With HSE06@PBE, we obtain for InGaS2 in R3m a calculated smallest direct gap of 1.640 eV.
With DFT (PBE), we obtain for the (0001) hcp cobalt surface (6.0 Å film) a density of states within about 0.2 eV of the Fermi level of 1.218 states/eV per atom, a spin polarisation near the Fermi level of -75.58 % and a largest spin moment on one atom of 1.764 μB.
With DFT (PBEsol), we obtain for Ga4Al2As5N in Pm a density of 4.938 g/cm³, a mean distance to the nearest neighbour of 2.266 Å, a lattice constant a of 6.684 Å, a lattice constant b of 3.855 Å, a lattice constant c of 9.417 Å and a β of the conventional cell of 90.63 °.
With PBE+D3(BJ), we obtain for a 2D form of HfSTe in P6_3mc (2 layers) a mean distance to the nearest neighbour of 2.665 Å, a height between the outermost atoms of 9.910 Å and a mean spacing of the layers of 6.505 Å.
With MACE-MPA-0 (machine-learned potential), we obtain for aluminum-site tin in AlSb (aluminum antimonide) in P3m1 (1 in 18) a substitution energy of 0.53 eV.
With DFT (PBE), we obtain for the (11-20) Cr2AsSb surface in P-6m2 (7.6 Å film) a density of states within about 0.2 eV of the Fermi level of 0.633 states/eV per atom, a spin polarisation near the Fermi level of 55.48 % and a largest spin moment on one atom of 3.171 μB.
With HSE06@PBE, we obtain for WMoTe4 in Cm a calculated smallest direct gap of 1.505 eV.
With vdW-DF, we obtain for chromium-site rhenium in CrSi2 (chromium disilicide) in I4/mmm (1 in 9) (remark: doubtful: it includes the strain energy of another functional's geometry) a substitution energy of 0.07 eV.
Calculations on Y2TeO6 in R-3 with DFT (PBE) yield a calculated widest gap near the Fermi level of 3.040 eV and a calculated gap between filled and empty levels of 3.040 eV.
With DFT (PBE), we obtain for the (001) NiIrGe surface in P4/nmm (12.2 Å film) (remark: doubtful: it includes the strain energy of another functional's geometry) a surface energy of 1.51 J/m².
Calculations on a 2D form of Sn2SSe3 with DFT (PBE) (remark: doubtful) yield an ionization energy of 5.96 eV.
Calculations on NbVO4 in I4_1md with MACE-MPA-0 (machine-learned potential) yield a shear modulus (Hill average) of 77.76 GPa, a Young's modulus (Hill average) of 206.1 GPa, an elastic constant C11 of 366.1 GPa, an elastic constant C12 of 53.93 GPa, an elastic constant C13 of 145.1 GPa and an elastic constant C33 of 358.2 GPa.
Calculations on the (11-20) Li2TaSbO6 surface in R-3 (7.8 Å film) with PW91 yield an electron affinity of 5.15 eV.
Calculations on Ti3Co3SiGe2 in P-6 with DFT (PBEsol) yield a formation energy of -0.73 eV per atom.
Calculations on the (11-20) In2GaSb3 surface in P3m1 (6.8 Å film) with DFT (PBEsol) yield a mean distance to the nearest neighbour of 2.732 Å, a distance between the film's outermost nuclei of 5.194 Å and a shortest distance between two atoms of 2.629 Å.
Calculations on a neutral N-on-Al antisite in a sheet of AlN (32-atom cell) with DFT-LDA yield a work function of 3.18 eV.